Calculated properties

According to B2GP-PLYP-D3(BJ)//ωB97X-D3(BJ), the gas-phase dissociative ionization e⁻ + nBu → nPr⁺ (rearranged) + CH2 + 2 e⁻ (parent molecule: butyl radical) (remark: not checked against measurements) has a 0 K thermochemical threshold energy of 11.31 eV. According to DFT (r2SCAN), Co-terminated fluorite CoSi2(210) with a flat, clean surface ((1×1) slab) (remark: not checked against measurements) has a fraction of electron reflection that is interband of 0.40. At the ωB97M-V//PBE0-D3(BJ) level, the gas-phase reaction Mn(EtCp)2 + NH3 → Mn(EtCp)(NH2) + EtCpH (remark: not checked against measurements; the functionals disagree widely; a ground state's spin is unsure; the products need a change of spin; the barrier from the reactants' complex may be much higher) shows a ΔH‡ (298 K), one step, relative to separated reactants of 200.9 kJ mol⁻¹, a ΔG^‡ at 298 K, 1 bar for one step, referenced to isolated reactants of 243 kJ mol⁻¹, a ΔG^‡ at 500 K, 1 bar for one step, referenced to isolated reactants of 274 kJ mol⁻¹ and a ΔG^‡ at 700 K, 1 bar for one step, referenced to isolated reactants of 304 kJ mol⁻¹. At the hybrid DFT (HSE06) level, the Cl_O defect in amorphous InGaZnO4 with a low mass density of 5.53 g cm⁻³ (where the host O had one 1.87 Å bond to Ga and three bonds to In of 2.11, 2.24 and 2.42 Å) (remark: a learned potential made the glass; not checked against measurements; one site in one model; includes a lasting rearrangement of the glass) shows an incorporation energy of ½Cl2 into the O vacancy (initial charge 0, final charge +1, Fermi energy at the CBM, negative if exothermic) of -0.94 eV and an incorporation energy of ½Cl2 into the O vacancy (initial charge +2, final charge +1, Fermi energy at the CBM, negative if exothermic) of -1.06 eV. At the r²SCAN-D4//ωB97X-D3(BJ) level, the dissociative (e,2e) ionization of gas-phase Be(OH) to OH⁺ and neutral Be (remark: not checked against measurements) shows a 0 K thermochemical threshold energy of 17.82 eV. At the r²SCAN+rVV10 level, HNMe2 adsorbed on bare Cu2O(111) (adsorbed without dissociation, 0.81/nm²) shows a q_ads (Bader, net) of 0.14 e and a ΔE_vac on adsorption of -0.86 eV. At the a collision-limit estimate on r²SCAN-D4//PBE0-D3(BJ) level, the gas-phase reaction Ru(CO)4(NMe3) → Ru(CO)3(NMe3) + CO (remark: not checked against measurements) shows a log10 of an upper bound on the high-pressure rate constant in s⁻¹ at 200 °C of 4.2, a log10 of an upper bound on the high-pressure rate constant in s⁻¹ at 300 °C of 6.7 and a log10 of an upper bound on the high-pressure rate constant in s⁻¹ at 400 °C of 8.5. According to PBE0-D3(BJ), gaseous SiH3(NC4H8) (NC4H8: pyrrolidino) has a molecular dipole moment of 1.23 D, an E_HOMO of -6.40 eV, a theoretical HOMO–LUMO gap of 6.17 eV, a ZPE of 378.9 kJ mol⁻¹, a S°_298 of 353 J/(mol K) and a wavenumber of the strongest IR-active mode in the harmonic approximation of 959 cm⁻¹. At the transition-state theory on rev-vdW-DF2//r²SCAN+rVV10 level, the reaction MoF6 → MoF5* + F* at a full inhibitor layer of trimethoxy(propyl)silane (bound by Si(nPr)(OMe)3 + H* → SiC5H13O2* + CH4O; 2.8 per nm²), less one molecule per cell, on amorphous SiO2 with 4.1 OH per 100 Å² of surface (1.45 nm² surface unit cell, gas-phase pressure of 10 Pa) (remark: not checked against measurements; a product has no bond to the surface, and might desorb; an unconfirmed saddle; one patch of a glass that a learned potential made; the product can fall back, so it assumes a further step that takes 1 s; the slab has a lower form; with estimated vibrations) shows a log10(r_net / s⁻¹) per site at 250 °C, competing reactions neglected of -4.7, a log10(r_net / s⁻¹) per site at 400 °C, competing reactions neglected of -4.9 and a log10(r_net / s⁻¹) per site at 550 °C, competing reactions neglected of -6.4. At the a mean-field microkinetic model on r²SCAN+rVV10//rev-vdW-DF2 (worse than guessing on published processes) level, thermal ALD of iridium on Ir(111) from (methylcyclopentadienyl)(1,3-cyclohexadiene)iridium with consecutive CH3CH2I and H2 pulses (doses: 10 Pa for 2 s then 100 Pa for 10 s then 100 Pa for 10 s, with 5 s purges, chd: 1,3-cyclohexadiene) (remark: this model missed its lab check; the model has no sink for the precursor's carbon, so any that stays limits growth; no growth of Ir, with solid C favoured; that may be false, as this functional puts deposition too far uphill) shows a net growth per cycle (GPC) of Ir at 100 °C of 0.00 atoms/nm², a net growth per cycle (GPC) of Ir at 200 °C of 0.00 atoms/nm² and a net growth per cycle (GPC) of Ir at 300 °C of 0.00 atoms/nm². At the ωB97M-V//ωB97X-D3(BJ) level, the gas-phase dissociation BMe2(O2CH)⁻ → BMe(O2CH)⁻ + CH3 (remark: not checked against measurements; the ion is at best metastable) shows a ΔE_diss(0 K) of 2.56 eV. According to B2GP-PLYP-D3(BJ)//ωB97X-D3(BJ), gaseous CoI (name: cobalt monoiodide) (remark: not checked against measurements) has a vertical IP of 8.62 eV and an adiabatic IP of 8.62 eV. According to B3LYP-D4/C-PCM, the third transition state in the aqueous cleavage of the Si-Ge bond of SiH(GeH3)(OH)-GeH3 (a cluster model of SiGe) by HF2⁻ (3 further explicit waters, etchant at 1 mol/L, associative path; at this point: Si-F forms) has a d(Si–Ge) for the bond to the leaving group of 6.132 angstrom, a magnitude of the imaginary vibrational frequency of 135 cm⁻¹, a forming Si–F bond distance of 2.462 angstrom and an angle between the incoming and leaving groups at the reaction center of 78 degrees. At the optB88-vdW//rev-vdW-DF2 level, CH3Cl* on Si-terminated HfSi(210) (cell axes b < c < a) (remark: the same calculation in rev-vdW-DF2 missed its lab check) shows an adsorption energy E_ads (negative = bound) of -0.83 eV and a formation energy relative to CH4(g), HCl(g) and H2(g) of -0.01 eV. According to r²SCAN on HSE06 geometries, Ni_i in monoclinic hafnium dioxide (charge -1, spin 1/2, about C1 symmetry, nucleus: Hf with 7 O at 2.04 to 2.29 Å, 4.24 Å from the atom with the most spin) (remark: this charge is never the stable one) has a site spin magnetisation (Voronoi-cell integration) of 0.028 electrons. According to HSE06 on r²SCAN geometries, interstitially incorporated Al in amorphous ZrO2 (net charge +3, mean of the cells) (remark: not checked against measurements; a learned potential made the glass; a lower path may be missing) has a barrier to diffuse 10 Å from its lowest-energy site of 3.63 eV. According to r²SCAN-D4//ωB97X-D3(BJ), the electron-attachment-induced fragmentation of vapor-phase VBr3 into VBr2⁻ and neutral Br (remark: not checked against measurements) has a 0 K thermochemical threshold energy of 1.40 eV. According to transition-state theory on optB88-vdW//r²SCAN+rVV10, HfCl4 adsorbed on a full inhibitor layer of trimethoxy(propyl)silane (bound by Si(nPr)(OMe)3 + H* → SiC5H13O2* + CH4O; 1.8 per nm²) on TiN(111) capped by 1 ML O in the next-layer N positions, with one in three O bearing H (1.62 nm² supercell) (remark: not checked against measurements; with estimated vibrations) has an activation energy of non-dissociative desorption at 250 °C (Arrhenius) of 0.65 eV, a log10 of the rate coefficient for molecular desorption in s⁻¹ at 150 °C of 8.7, a log10 of the rate coefficient for molecular desorption in s⁻¹ at 250 °C of 10.2 and a log10 of the rate coefficient for molecular desorption in s⁻¹ at 350 °C of 11.2. At the binary-encounter-Bethe (BEB) theory on Hartree-Fock orbitals with an ωB97M-V threshold level, gaseous GeCl2(OMe2) (name: dichloro(dimethyl ether)germanium) (remark: not checked against measurements) shows an electron-impact TICS at 10 eV of 0.124 Å², an electron-impact TICS at 12 eV of 0.612 Å², an electron-impact TICS at 15 eV of 2.46 Å², an electron-impact TICS at 20 eV of 6.08 Å², an electron-impact TICS at 30 eV of 11.4 Å² and an electron-impact TICS at 50 eV of 15.7 Å². At the harmonic transition-state theory on RPBE//rev-vdW-DF2 level, *SiF3CH3 → *SiF2CH3 + *F on NbSi2(10-12) (Si-terminated) shows a log₁₀ of the forward rate constant kf (s⁻¹) at 200 °C of 0.4, a log₁₀ of the forward rate constant kf (s⁻¹) at 300 °C of 2.4, a log₁₀ of the forward rate constant kf (s⁻¹) at 400 °C of 3.8, a log₁₀(k_−1/s⁻¹), reverse step, per site with θ = 1 for each reacting adsorbate, T = 300 °C of 5.3 and a log10 of the reaction probability per incident gas molecule at 300 °C of -14.1. At the a collision-limit estimate on CCSD(T)//PBE0-D3(BJ) with Lindemann falloff level, the gas-phase reaction SiI4 → SiI3 + I (remark: not checked against measurements) shows a common logarithm of an upper bound to k in s⁻¹ at 300 °C, N2 bath gas at 100 Pa of -9.0. At the rev-vdW-DF2//PBE0-D3(BJ) level, the gas-phase reaction Al(N(CH3)2)2(acac) → Al(CH3C(O)CHC(CH2)O)(N(CH3)2) + HN(CH3)2 (acac: acetylacetonate) (remark: not checked against measurements) shows a ΔrH(298 K) of 175.0 kJ mol⁻¹. At the HSE06 on r²SCAN geometries (VASP) level, S on As's site at the extrinsic stacking fault on (111) in GaAs (space group F-43m) (charge +1, relative to its site in the bulk on the polar fault's lower-energy side) (remark: not checked against measurements; uncertain by about 0.005 eV from the potential step across the fault) shows a site energy ΔE in a cubic stacking environment, 1.2 Å from the centre of the planar defect towards the cation-terminated face of -0.001 eV, a relative energy of the site in a hexagonally stacked layer 2.0 Å from the fault centre towards the anion-terminated face of -0.018 eV and a segregation energy in a hexagonally stacked layer 4.5 Å from the fault centre towards the cation face of -0.018 eV. At the r²SCAN+rVV10 level, tricarbonyl(trimethylenemethane)ruthenium adsorbed on a full inhibitor layer of trimethoxy(propyl)silane (bound by Si(nPr)(OMe)3 → SiC6H15O3* + ½ H2; 1.8 per nm²) on clean Pt(111) surface (1.67 nm² supercell) (remark: not checked against measurements) shows a molecular E_ads, negative for exothermic adsorption of -0.59 eV. At the rev-vdW-DF2//r²SCAN+rVV10 level, the reaction Al* + 3 F* + 3 HNMe2(g) → Al vacancy + Al(NMe2)3(g) + 3 HF(g) at a top Al atom (originally bonded to 5 F) on AlF3 in the amorphous phase (1.39 nm² surface cell) (remark: r2SCAN+rVV10 missed its lab check on which materials etch; one site of one small amorphous model) shows a ΔE_overall per atom removed of 6.71 eV. At the rev-vdW-DF2//r²SCAN+rVV10 level, the removal of one surface atom as GeH2(g) on initially bare Si0.5Ge0.5(100), with buckled dimers (p(2×2)), after adsorbing 6.5 HF per nm² (1.23 nm² surface cell) (remark: not checked against measurements; a rebuilt layer, which a real surface needn't reach; an upper bound; one random arrangement of the alloy) shows a minimum removal energy over the sites sampled, any ligands coming from the surface of 2.56 eV. At the PBE0-D3(BJ)//ωB97X-D3(BJ) level, the electron-induced loss of a singly charged chlorine cation from gas-phase CCl3I leaving neutral CCl2I and 2 free electrons shows a 0 K thermochemical threshold energy of 15.72 eV. According to ωB97M-V//ωB97X-D3(BJ), the bimolecular gas-phase exchange ReF6 + Si2H6 → ReHF5 + SiH3SiH2F has an Eckart transmission coefficient for the highest-energy transition state at 100 °C of 1, an Eckart transmission coefficient for the highest-energy transition state at 200 °C of 1, an Eckart transmission coefficient for the highest-energy transition state at 300 °C of 1 and an Eckart transmission coefficient for the highest-energy transition state at 400 °C of 1. According to CCSD(T)//ωB97X-D3(BJ), the gas-phase dissociation TaMeCl2 → TaCl2 + CH3 (remark: not checked against measurements; a ground state's spin is unsure) has a dissociation energy at 0 K of 2.96 eV. According to PBEsol on r²SCAN geometries, the γ-line for a rigid shift of 1/2[1-10] on the (111) plane of cubic zinc telluride (ZnTe) (space group F-43m) (shuffle-type slip, 2×10²⁰ h⁺/cm³ of free carriers) (remark: not checked against measurements) has an unstable stacking energy, atoms relaxed laterally as well as along the fault normal of 633 mJ/m². At the PBE0-D3(BJ)//ωB97X-D3(BJ) level, gaseous Fe(C4H6) (name: (butadiene)iron) (remark: the triplet is spin-contaminated, so the true gap may differ much) shows a spin-state splitting E_triplet − E_quintet (no ZPE) of 0.54 eV. At the DFT (PBEsol) level, wurtzite Al0.75Sc0.25N with Be on 18.8% of the cation sites and compensating vacancies on 6.25% of the N sites (stress-free, one quasi-random Al27Sc12Be9N45 cell, single domain) (remark: not checked against measurements) shows a piezoelectric coefficient e33 of 2.71 C/m2, a piezoelectric coefficient e31 of -0.64 C/m2, a piezoelectric coefficient e15 of -0.11 C/m2 and an effective piezoelectric stress coefficient e31,f of a clamped film of -2.66 C/m2.